Computed values

[DFT-r2SCAN] AgIrAsO6 (P-31c, No. 163): silver electric field gradient (V_zz) = 1.84 ×10²¹ V/m², EFG asymmetry parameter η at the Ag site = 0.63, arsenic electric field gradient (V_zz) = 2.55 ×10²¹ V/m², EFG asymmetry parameter η at the As site = 0.06, size of the As NMR quadrupolar coupling C_Q = 19.2 MHz, max. NQR freq. (As) = 9.60 MHz
[DFT-r2SCAN] intermetallic La4ScMg3 (P4/mmm, No. 123): scandium electric field gradient (V_zz) = 1.59 ×10²¹ V/m², EFG asymmetry parameter η at the Sc site = 0.00, size of the Sc NMR quadrupolar coupling C_Q = 8.45 MHz, max. NQR freq. (Sc) = 1.81 MHz
[r2SCAN+U] NaNi2P3O10 (P21/m): sodium electric field gradient (V_zz) = 2.97 ×10²¹ V/m², EFG asymmetry parameter η at the Na site = 0.48, size of the Na NMR quadrupolar coupling C_Q = 7.47 MHz, max. NQR freq. (Na) = 3.88 MHz, nickel electric field gradient (V_zz) = -0.99 ×10²¹ V/m², EFG asymmetry parameter η at the Ni site = 0.50
[DFT-r2SCAN] Sr6ScAl(BO3)6 (R-3): boron electric field gradient (V_zz) = 2.70 ×10²¹ V/m², EFG asymmetry parameter η at the B site = 0.17, size of the B NMR quadrupolar coupling C_Q = 2.65 MHz, max. NQR freq. (B) = 1.33 MHz
[DFT-r2SCAN] MoPt6Ga (P4/mmm): molybdenum electric field gradient (V_zz) = -1.65 ×10²¹ V/m², EFG asymmetry parameter η at the Mo site = 0.00, size of the Mo NMR quadrupolar coupling C_Q = 0.879 MHz, max. NQR freq. (Mo) = 0.264 MHz, gallium electric field gradient (V_zz) = 0.21 ×10²¹ V/m², EFG asymmetry parameter η at the Ga site = 0.00
[DFT-r2SCAN] intermetallic Zr2Au6In (C2/m, No. 12): zirconium electric field gradient (V_zz) = -4.03 ×10²¹ V/m², EFG asymmetry parameter η at the Zr site = 0.45, size of the Zr NMR quadrupolar coupling C_Q = 17.1 MHz, max. NQR freq. (Zr) = 4.95 MHz, indium electric field gradient (V_zz) = -1.58 ×10²¹ V/m², EFG asymmetry parameter η at the In site = 0.69
[DFT-r2SCAN] scandium molybdenum sulfide (ScMo6S8) (P1, No. 1): scandium electric field gradient (V_zz) = -4.65 ×10²¹ V/m², EFG asymmetry parameter η at the Sc site = 0.41, size of the Sc NMR quadrupolar coupling C_Q = 24.7 MHz, max. NQR freq. (Sc) = 5.21 MHz
[DFT-r2SCAN] intermetallic FePd6Bi (P4/mmm, No. 123): iron electric field gradient (V_zz) = 0.37 ×10²¹ V/m², EFG asymmetry parameter η at the Fe site = 0.00, bismuth electric field gradient (V_zz) = 6.68 ×10²¹ V/m², EFG asymmetry parameter η at the Bi site = 0.00, size of the Bi NMR quadrupolar coupling C_Q = 68.2 MHz, max. NQR freq. (Bi) = 11.4 MHz